Calculated properties

1. Ti$_2$Mn$_{12}$P$_7$ in P$\bar{6}$: r²SCAN log moment slope with log volume 1.86, hydrostatic bulk modulus 121 GPa